Crystal	System	Method	Remark	ΔE for removal of neutral Br to infinity (all atoms frozen) [eV]
bare a-HfO$_{2}$ modified by 2:1 Br-for-O replacement (0.8/nm²)	recoil ejection of Br from the surface, kick along the outward normal to the Br atom, which has 2 Br-Hf bonds to the surface and lies 0.40 Å below the highest atom, 1.19 nm² cell at 0 K	RPBE on r2SCAN geometries	not checked against measurements; a learned potential made the glass	4.61